First-principles data

Formula  Case  Method  Remark  Result
clean Ge(001)-2×1, strained by −1.5% in its plane  reaction Si2H6(g) → SiH3* + SiH3* (dissociative adsorption; the two halves go to the two atoms of one dimer) at whichever two nearby dimer atoms give the lowest path (bare Ge and bare Ge), 2.48 nm² cell  r²SCAN+rVV10  this method missed its lab check on barriers  forward reaction barrier from the adsorbed state 0.94 eV; ΔE‡ measured from the infinitely separated reactants 0.41 eV; reverse reaction barrier 2.37 eV; overall reaction barrier, maximum energy rise from any state to a subsequent state 0.94 eV
defective α-AlF3(01-12) surface with one AlF3 added as an ad-unit  ligand transfer F* + HBr → Br* + HF, which hands Br to the added Al atom (originally bonded to 5 F), 1.92 nm² cell  rev-vdW-DF2//r²SCAN+rVV10  r2SCAN+rVV10 missed its lab check on barriers; the barrier may be largely the molecule's release from another site  intrinsic barrier from the adsorbed state 1.45 eV; relative energy of the transition state, with the separated reactants as zero 0.62 eV; reverse activation energy from the adsorbed products 0.46 eV
hydroxylated α-quartz SiO2(0001) (9.7 geminal silanols/nm²)  etch step (*O)SiCl3 + HCl(g) + H2O(g) → *OH + H2O(g) + SiCl4(g) (HCl breaking the last Si-O back bond, with H2O as the proton's relay; once the site has reacted with 1 HCl), 1.44 nm² cell  r²SCAN+rVV10  this method missed its lab check on barriers; a lower adsorbed state, with the proton already passed, may exist  ΔE‡ relative to the adsorbed reactants 1.24 eV
otherwise H-covered Ge(001)-2×1  reaction SiH2Cl2(g) → SiH2Cl* + Cl* (dissociative adsorption; SiH2Cl goes to the Ge atom and Cl to the Sn atom) at the two atoms of one dimer (bare Ge and bare Sn), 2.56 nm² cell  r²SCAN+rVV10  this method missed its lab check on barriers; a barrierless path may exist  forward reaction barrier from the adsorbed state 0.55 eV; ΔE‡ measured from the infinitely separated reactants 0.11 eV; reverse reaction barrier 1.55 eV; overall reaction barrier, maximum energy rise from any state to a subsequent state 0.55 eV
a-Al2O3 (7.2 OH/nm²)  reaction [C2H5O]* + Mo(NtBu)2(NMe2)2 → NMe2* + [C2H5O]Mo(NtBu)2(NMe2) (Mo(NtBu)2(NMe2)2 = bis(tert-butylimido)bis(dimethylamido)molybdenum) at a full inhibitor layer of ethanol (bound by EtOH + OH* → C2H5O* + H2O; 5.4 per nm²), less one molecule per cell,, 1.11 nm² cell  rev-vdW-DF2//r²SCAN+rVV10  not checked against measurements; crowded by its periodic images; from a constrained structure, not a true saddle; one patch of a glass that a learned potential made; the constraint may raise the top; the slab has a lower form  transition-state energy relative to the adsorbed state 1.92 eV
Si(100)-(2×1), with one H on each dimer atom  reaction HfCp(OMe)3 → Hf(C5H5)(OMe)2* + OMe* (opening one of the surface's Si-Si bonds; HfCp(OMe)3 = (cyclopentadienyl)trimethoxohafnium), 1.18 nm² cell  HSE06-D3(BJ)//r²SCAN+rVV10  r2SCAN+rVV10 missed its lab check on barriers; a lower path may exist  transition-state energy relative to the adsorbed state 2.13 eV; transition-state level, with the zero of energy at the separated reactants 1.44 eV
bare Mo(110) slab  reaction C6H6N* + H2O → aniline + OH* at a full inhibitor layer of aniline (bound by aniline → C6H6N* + ½ H2; 2.6 per nm²), 1.54 nm² cell  rev-vdW-DF2//r²SCAN+rVV10  r2SCAN+rVV10 missed its lab check on layers' densities and losses  transition-state energy relative to the adsorbed state 1.31 eV; transition-state level, with the zero of energy at the separated reactants 1.06 eV; reaction energy before product desorption, relative to the separated reactants 0.57 eV; reaction energy to the fully separated products, referenced to the separated reactants 1.86 eV; ΔEr for non-interacting reactants going to non-interacting products, with the surface annealed 1.27 eV; energy cost of desorbing the volatile by-product 1.29 eV
clean TiN(100) surface  reaction imidazole → C3H3N2* + H* (by C-H scission, with the H going to the surface's N), 1.16 nm² cell  rev-vdW-DF2//r²SCAN+rVV10  r2SCAN+rVV10 missed its lab check on barriers; its electronic state is in doubt  transition-state energy relative to the adsorbed state 1.15 eV; transition-state level, with the zero of energy at the separated reactants 0.12 eV
Cl-terminated Si(001)-(2×1)  reaction SiH4(g) + Cl* → SiH3* + HCl(g) (exchange with a surface group; the two bonds swap partners) at a surface Ge atom next to Si, 2.36 nm² cell  HSE06-D3(BJ)//r²SCAN+rVV10  not checked against measurements; a higher saddle may lie on the way; other bonds change too; the saddle covers only a later part of the step  forward reaction barrier from the adsorbed state 1.57 eV; ΔE‡ measured from the infinitely separated reactants 1.40 eV; reverse activation energy from the adsorbed products 1.19 eV
anatase TiO2(001) surface hydroxylated with 4.7 singly coordinated (terminal) OH per nm²  reaction O-H* + AlMe3 → O-AlMe2* + CH4 (first ligand exchange), 1.28 nm² cell  rev-vdW-DF2//r²SCAN+rVV10  r2SCAN+rVV10 missed its lab check on barriers  forward reaction barrier from the adsorbed state 0.32 eV; ΔE‡ measured from the infinitely separated reactants -0.86 eV
adsorbate-free amorphous HfO2  etch step *Hf + *OH + HF(g) → *Hf-F + H2O(g) (HF turning OH into H2O; once the site has reacted with 1 HF), 1.19 nm² cell  rev-vdW-DF2//r²SCAN+rVV10  not checked against measurements; one patch of a glass that a learned potential made  intrinsic barrier from the adsorbed state 0.14 eV; relative energy of the transition state, with the separated reactants as zero -0.30 eV; reverse activation energy from the adsorbed products 0.21 eV; effective barrier including desorption, defined as the largest rise from any state to a later state 0.43 eV
hydroxylated monoclinic ZrO2(-111), with 4.5 bridging OH per nm²  reaction Ru(dmbd)(CO)3 → Ru(dmbd)(CO)2* + CO (Ru(dmbd)(CO)3 = tricarbonyl(2,3-dimethylbutadiene)ruthenium), 1.33 nm² cell  HSE06-D3(BJ)//r²SCAN+rVV10  r2SCAN+rVV10 missed its lab check on barriers  transition-state energy relative to the adsorbed state 1.57 eV; transition-state level, with the zero of energy at the separated reactants 0.45 eV
β-Si3N4(10-10) surface without terminating groups  etch step Cl2(g) → Cl (on 1 N) + Cl (on 1 Si), with the surface's N-Si parted (Cl2 breaking its Cl-Cl bond), 1.32 nm² cell  r²SCAN+rVV10  not checked against measurements; no saddle was found  activation energy relative to the start of the reaction path 0.00 eV
(0001) surface of ruthenium carrying 4.0 F per nm² on the terrace  etch step *RuO2 + *F → RuO2F(g) (the Ru is an adatom, and takes F from the terrace), 1.01 nm² cell  rev-vdW-DF2//r²SCAN+rVV10  not checked against measurements; a lower path may exist; a structure isn't fully relaxed; the products lie above the transition state; the saddle covers only part of the step  activation energy from the initial state 0.26 eV
bare W(110) slab  reaction Si(OH)(OtBu)3 → C12H27O4Si* + H* (by C-H scission; Si(OH)(OtBu)3 = tris(tert-butoxy)(hydroxy)silane), 1.13 nm² cell  rev-vdW-DF2//r²SCAN+rVV10  r2SCAN+rVV10 missed its lab check on barriers; crowded by its periodic images; the adsorbed molecule has a nearly broken bond  transition-state energy relative to the adsorbed state 0.46 eV
GaN(10-10) clean surface  reaction HfCl4 → HfCl3* + Cl* (dissociative adsorption), 0.99 nm² cell  ωB97M-V//r²SCAN+rVV10  r2SCAN+rVV10 missed its lab check on barriers  forward reaction barrier from the adsorbed state 0.32 eV; ΔE‡ measured from the infinitely separated reactants -3.84 eV; reverse reaction barrier 0.03 eV